DFT results

1. Ag2Zn (C2/c): r2SCAN meta-GGA real part of the dielectric constant at a wavelength of 633 nm -23, imaginary part of the dielectric constant at a wavelength of 633 nm 6.8
2. CaLa$_2$HfP$_4$ (P2/m, no. 10): r2SCAN meta-GGA real part of the dielectric constant at a wavelength of 633 nm 8.1, imaginary part of the dielectric constant at a wavelength of 633 nm 10
3. Ag$_5$F$_2$ (C2/m, no. 12): r2SCAN meta-GGA real part of the dielectric constant at a wavelength of 633 nm 2.0, imaginary part of the dielectric constant at a wavelength of 633 nm 6.5
4. Pd$_2$TaIn (P4/mmm, no. 123): r2SCAN meta-GGA real part of the dielectric constant at a wavelength of 633 nm -3.7, imaginary part of the dielectric constant at a wavelength of 633 nm 14
5. Nb$_4$SnC$_2$S (P$\bar{6}$m2, no. 187): r2SCAN meta-GGA real part of the dielectric constant at a wavelength of 633 nm -8.1, imaginary part of the dielectric constant at a wavelength of 633 nm 17
6. Tb$_2$Al (Pnma, no. 62): r2SCAN meta-GGA real part of the dielectric constant at a wavelength of 633 nm -0.07, imaginary part of the dielectric constant at a wavelength of 633 nm 19
7. HfZrIrCu (F-43m): r2SCAN meta-GGA real part of the dielectric constant at a wavelength of 633 nm -5.5, imaginary part of the dielectric constant at a wavelength of 633 nm 11
8. ZrPdZn (Cmcm, no. 63): r2SCAN meta-GGA real part of the dielectric constant at a wavelength of 633 nm -3.0, imaginary part of the dielectric constant at a wavelength of 633 nm 17